DFT results

rhombohedral ordered Zr₀.₅Ti₀.₅SeHBr [R3m, no. 160] (1/1 SL) was studied in r²SCAN+rVV10 (remark: doubtful: it includes the strain energy of another functional's geometry), where its formation enthalpy equals -1.24 eV/atom.
tetragonal ordered Al₀.₅Ga₀.₅Te [P4/nmm, no. 129] (4/4 SL) was studied in hybrid DFT (HSE06) (remark: doubtful: it includes the strain energy of another functional's geometry), where its formation enthalpy equals -0.26 eV/atom.
tetragonal CrRh₅ [P4/mmm, no. 123] was studied in DFT (PBEsol), where its formation enthalpy equals -0.04 eV/atom.
Within DFT (LDA), cubic Sr₂FeRuO₆ [Fm3̄m, no. 225] (remark: doubtful: it includes the strain energy of another functional's geometry) is found to have a formation enthalpy of -2.37 eV/atom.
orthorhombic ordered CaPb₂Te₁.₅Se₁.₅ [Pmmn, no. 59] (2/2 SL) was studied in DFT (PBEsol), where its formation enthalpy equals -0.88 eV/atom.
Within MACE-MPA-0 (machine-learned potential), tetragonal NdPt₂Ge₂ [I4/mmm, no. 139] is found to have a formation enthalpy of -0.85 eV/atom.
tetragonal AgCu₂I₂Br₂ [P4̄2m, no. 111] (2/2 SL) was studied in DFT (r2SCAN), where its formation enthalpy equals -0.45 eV/atom.
Co4Ni4N [I4/mmm] (1 + 1 superlattice) was studied in DFT (PBEsol), where its formation enthalpy equals 0.02 eV/atom.
CrNi3 [P4/mmm] was studied in LAK (remark: doubtful: it includes the strain energy of another functional's geometry), where its formation enthalpy equals 0.33 eV/atom.
When InS (Pnnm) is measured, the formation enthalpy is -138.1 kJ/mol (298.15 K). Within MACE-MPA-0 (machine-learned potential), cubic indium monosulfide [Fm3̄m, no. 225] is found to have a formation enthalpy of -0.40 eV/atom.
Within hybrid DFT (HSE06), monoclinic ordered Zn₀.₅Cd₀.₅S₀.₂₅Se₀.₂₅Te₀.₅ [C2, no. 5] (1/1 SL) is found to have a formation enthalpy of -0.68 eV/atom.
hexagonal yttrium indium oxide [P6₃/mmc, no. 194] was studied in DFT (r2SCAN), where its formation enthalpy equals -2.88 eV/atom.
Within SevenNet-0 (machine-learned potential), rhombohedral Sc₄AuCu₂Cd [R3̄m, no. 166] is found to have a formation enthalpy of -0.41 eV/atom.
Within OFR2, Cu3Au-type MnNi₃ (remark: doubtful: it includes the strain energy of another functional's geometry) is found to have a formation enthalpy of -0.14 eV/atom.
monoclinic ordered Zr₀.₅Ti₀.₅S₂ [C2/m, no. 12] was studied in HSE06+D3(BJ), where its formation enthalpy equals -1.70 eV/atom.
Within MS2, B4SbAsP2 [Pm] (1 + 1 superlattice) (remark: doubtful: it includes the strain energy of another functional's geometry) is found to have a formation enthalpy of -0.13 eV/atom.
tetragonal BaNiRuGe₂ [I4̄m2, no. 119] was studied in DFT (PBEsol), where its formation enthalpy equals -0.48 eV/atom.
Within MS-B86bl, trigonal TiNbC [P3̄m1, no. 164] (2/2 SL) (remark: doubtful: it includes the strain energy of another functional's geometry) is found to have a formation enthalpy of -0.60 eV/atom.
Within DFT (PBEsol), tetragonal MoWB [P4/nbm, no. 125] (2/2 SL) is found to have a formation enthalpy of -0.34 eV/atom.
orthorhombic Co₄NiPt [Pmn2₁, no. 31] (2/2 SL) was studied in DFT (PBEsol), where its formation enthalpy equals -0.03 eV/atom.
Within DFT (PBEsol), tetragonal HgGeSb₂ [I4̄2d, no. 122] is found to have a formation enthalpy of 0.09 eV/atom.
Al2NbVO8 [Pmma] (2 + 2 superlattice) was studied in hybrid DFT (HSE06), where its formation enthalpy equals -2.69 eV/atom.
Within OFR2, orthorhombic ordered TaMo₁.₅W₁.₅ [Pmmn, no. 59] (2/2 SL) (remark: doubtful: it includes the strain energy of another functional's geometry) is found to have a formation enthalpy of -0.10 eV/atom.
Within DFT (r2SCAN), monoclinic ordered Ag₂Si₀.₅Ge₀.₅STe₂ [Cm, no. 8] (1/1 SL) is found to have a formation enthalpy of -0.16 eV/atom.
Within DFT (LDA), trigonal FePdNi₄ [P3̄m1, no. 164] (1/1 SL) (remark: doubtful: it includes the strain energy of another functional's geometry) is found to have a formation enthalpy of 0.08 eV/atom.
Within r²SCAN+SOC, Hf2AgN [P63/mmc] is found to have a formation enthalpy of -0.93 eV/atom.
tetragonal Fe₃CoAl₄ [P4/mmm, no. 123] was studied in SevenNet-l3i5 (machine-learned potential), where its formation enthalpy equals -0.46 eV/atom.
Within RPA@r²SCAN, Sc2AsS [R-3m] is found to have a formation enthalpy of -1.81 eV/atom.
Within DFT (PBEsol), rhombohedral ordered ScTe₀.₅S₀.₅ [R3m, no. 160] is found to have a formation enthalpy of -1.63 eV/atom.
orthorhombic CoNiCuSn [Amm2, no. 38] (1/1 SL) was studied in PET-OMat-S (machine-learned potential), where its formation enthalpy equals 0.00 eV/atom.
rhombohedral MoTe₂F [R3̄m, no. 166] was studied in DFT (r2SCAN) (remark: doubtful: the cell's symmetry or starting geometry may have kept it from a lower structure), where its formation enthalpy equals -0.41 eV/atom.
Experimentally, BaO2 (I4/mmm) has a formation enthalpy of -630 kJ/mol, or -2.18 eV/atom (tetragonal, 298 K). Within RPA@r²SCAN, tetragonal barium peroxide [I4/mmm, no. 139] is found to have a formation enthalpy of -2.15 eV/atom.